{"compound": "Tl3VSe4", "space_group": "I-43m, no. 217", "system": "As atom occupying a Se lattice site (As_Se), 6.25% As", "method": "GGA-PBEsol", "total spin moment per cell [μ_B]": 1.002, "largest atomic spin magnetic moment [μ_B]": 0.170}
{"compound": "HfReSi", "space_group": "P31m, no. 157", "system": "neutral antisite Hf on the Re sublattice (HfRe), 27-atom cell, from the pure elements", "method": "rSCAN", "remark": "doubtful: it includes the strain energy of another functional's geometry", "formation energy E_f [eV]": 1.62}